First-principles data

When Mg3ZnTe4 [Pmm2] is calculated with PBEsol, the maximum zone-centre vibrational frequency of the computational cell is 275.8 cm^-1.
We ran r2SCAN+D3(BJ) on MgZnHgCl6 [Cm] and found that its maximum zone-centre vibrational frequency of the computational cell is 316.2 cm^-1 and its formation energy referenced to the C2/m phases of MgHg2Cl6 and MgZn2Cl6 is 7.905 meV atom⁻¹.
When ordered Mg0.25Zn0.75S0.75Se0.25 [Cm] is calculated with PBEsol, the maximum zone-centre vibrational frequency of the computational cell is 352.4 cm^-1.
When SrH4O2Cl2 [C2/m] is calculated with LDA, the maximum zone-centre vibrational frequency of the computational cell is 3354 cm^-1.
We ran HSE06+D3 on HfRuBr6 [P-31m] and found that its maximum zone-centre vibrational frequency of the computational cell is 256.3 cm^-1.
We ran HSE06 on MgHfO3 [R-3] and found that its maximum zone-centre vibrational frequency of the computational cell is 676.2 cm^-1.
We ran PET-OMat-S (machine-learned potential) on MnRu [Pmma] and found that its maximum zone-centre vibrational frequency of the computational cell is 260.8 cm^-1.
We ran r²SCAN on Nb8Ni3Ru [C2/m] (remark: doubtful: the cells may differ in a second way, such as a distortion that only some of them made, so their differences needn't come from the stated change) and found that its maximum zone-centre vibrational frequency of the computational cell is 259.0 cm^-1.
When KMgZnBO3Br2 [R3] is calculated with r²SCAN, the maximum zone-centre vibrational frequency of the computational cell is 1267 cm^-1 and the formation energy referenced to the R32 phases of KZn2BO3Br2 and KMg2BO3Br2 is -1.542 meV atom⁻¹.
We ran r²SCAN on Ba3HfTi2O9 [P-3m1] and found that its maximum zone-centre vibrational frequency of the computational cell is 778.0 cm^-1.
When wurtzite BSb is calculated with r2SCAN+D3(BJ), the maximum zone-centre vibrational frequency of the computational cell is 628.7 cm^-1.
When ordered Ba0.5Ca0.5BiO2I [Amm2] is calculated with HSE06, the maximum zone-centre vibrational frequency of the computational cell is 548.2 cm^-1 and the formation energy referenced to the Cmcm phases of CaBiO2I and BaBiO2I is 12.10 meV atom⁻¹.
When HfZr2C [C2/c] is calculated with MACE-MPA-0 (machine-learned potential), the maximum zone-centre vibrational frequency of the computational cell is 519.6 cm^-1 and the formation energy referenced to the Immm phases of Zr3C and Hf3C is 3.530 meV atom⁻¹.
When Ba4CaSc3Sb4 [I-42m] is calculated with r²SCAN, the maximum zone-centre vibrational frequency of the computational cell is 225.4 cm^-1.
We ran r²SCAN on NaAuBaTeSe [P2] and found that its maximum zone-centre vibrational frequency of the computational cell is 223.0 cm^-1 and its formation energy referenced to the P2/c phases of NaAuBaSe2 and NaAuBaTe2 is 7.663 meV atom⁻¹.
When Fe2Zn2OSe3 [C222] is calculated with r²SCAN, the maximum zone-centre vibrational frequency of the computational cell is 374.4 cm^-1 and the largest local spin magnetic moment μ_spin is 3.281 μB.
When ZrTiAgCu [P4mm] is calculated with EAM (force field), the maximum zone-centre vibrational frequency of the computational cell is 247.4 cm^-1 and the formation energy referenced to the P4mm phases of Ti2AgCu and Zr2AgCu is -17.46 meV atom⁻¹.
We ran PBEsol on Cd2ZnSe3 [Cc] and found that its maximum zone-centre vibrational frequency of the computational cell is 210.5 cm^-1.
When TaOI3 [C2/m] is calculated with rVV10, the maximum zone-centre vibrational frequency of the computational cell is 411.1 cm^-1.
We ran PET-OMat-S (machine-learned potential) on Ta2Nb2Co [I4/mmm] and found that its maximum zone-centre vibrational frequency of the computational cell is 240.1 cm^-1.
When YZrSb [P4/nmm] is calculated with PET-MAD-S 1.6 (machine-learned potential), the maximum zone-centre vibrational frequency of the computational cell is 221.2 cm^-1.
We ran r²SCAN on CsVOBr3Cl [P1] and found that its maximum zone-centre vibrational frequency of the computational cell is 1067 cm^-1 and its formation energy referenced to the C2 phases of CsVOCl4 and CsVOBr4 is -0.449 meV atom⁻¹.
We ran r2SCAN+D3(BJ) on Cu2ScAlCl8 [C2] and found that its maximum zone-centre vibrational frequency of the computational cell is 484.7 cm^-1 and its formation energy referenced to the I-4 phases of CuScCl4 and CuAlCl4 is 1.168 meV atom⁻¹.
When HgSe [Cmc21] is calculated with PBEsol, the maximum zone-centre vibrational frequency of the computational cell is 175.3 cm^-1.